DFT results

Calculations on V_N near the interface of SiO2 and Si3N4, with SiO2 on top (d = 1.1 Å into a-Si3N4 from interface 2, 3 Si nearest neighbors, E_F − E_V(a-Si3N4) = 0, N2-molecule chemical potential) with HSE (remark: one site in one model; the defect moves or rebonds away from this site; not checked against measurements) yield a formation energy for a defect charge of +1 of 0.83 eV, a formation energy for a defect charge of 0 of 3.12 eV and a formation energy for a defect charge of -1 of 5.80 eV.
With harmonic transition-state theory on optB88-vdW//rev-vdW-DF2, we obtain for the elementary step hfac* + CH3OH* → H(hfac)* + CH3O* over Ir(111) (Hhfac: hexafluoroacetylacetone (enol), hfac: hexafluoroacetylacetonate) (remark: the same calculation in rev-vdW-DF2 missed its lab check on barriers; a lower minimum lies just before the saddle) a lg(k_f/s⁻¹) at 200 °C, site-normalised, unit coverages of 10.7, a lg(k_f/s⁻¹) at 300 °C, site-normalised, unit coverages of 11.1 and a lg(k_f/s⁻¹) at 400 °C, site-normalised, unit coverages of 11.3.
Calculations on an O atom (bonded to 3 In and 1 Ga at 1.95 to 2.64 Å) in amorphous In-Ga-Zn oxide (In:Ga:Zn = 10:1:1) (defect-free, quenched sample 3) with HSE06 on r2SCAN geometries (remark: such values missed their lab check; a learned potential made the glass) yield a ¹⁷O C_Q of 3.70 MHz.
Calculations on the splitting of Co(CO)2(NO)(NH3)⁺ in vacuum into neutral Co(CO)2(NH3) and the NO cation with ωB97M-V//ωB97X-D3(BJ) (remark: not checked against measurements; far from the other functionals; spin-contaminated) yield a ΔE of dissociation at 0 K of 4.51 eV.
With r2SCAN+rVV10, we obtain for the etch step (*O)SiF3 + SF4(g) → *OSF3 + SiF4(g) (SF4 breaking the last Si-O back bond; once the site has reacted with 2 HF) on hydroxylated (101) face of α-cristobalite (SiO2) bearing 4.9 Q³ silanols per nm² (1.63 nm² slab model) (remark: this method missed its lab check on barriers) a forward barrier from the adsorbed state of 0.91 eV, a transition-state energy relative to the separated reactants of 0.36 eV and an activation energy of the reverse reaction starting from the adsorbed products of 0.51 eV.
With rev-vdW-DF2, we obtain for SiHCl2(ads) on C54-TiSi2(111) (Si-term., 10.3 Cl/nm² preadsorbed) (lateral cell area: 1.36 nm²) (remark: this method missed its lab check on clean surfaces; the surface itself rearranges; the layer rearranges into a higher form than its reference, and a lower one may exist; an adsorbed state may be short-lived; the layer has a lower arrangement that the search missed; may include a further rebuilding of the surface) a formation energy referenced to gas-phase HCl, SiH4 and H2 of -1.78 eV and a change in adsorption energy relative to the clean surface (positive = weaker binding) of 0.52 eV.
Calculations on wurtzite Al0.67Sc0.33N alloyed with Ga at 8.33% of the cation sites ((0001) thin film under +3% biaxial strain, one quasirandom Al28Sc16Ga4N48 supercell, monodomain state) with r2SCAN+rVV10 (remark: not checked against measurements) yield a piezoelectric modulus e33 of 3.62 C m⁻², a piezoelectric modulus e31 of -0.68 C m⁻², a piezoelectric modulus e15 of -0.07 C m⁻² and a substrate-clamped piezoelectric coefficient (e31,f) of -3.85 C m⁻².
With RPBE//rev-vdW-DF2, we obtain for CH3NC(CH)O* + O* → CH3NC(C)O* + OH* on Ru(10-11) an E_TS − E_IS, with the reactants adsorbed separately as the initial state of 1.32 eV.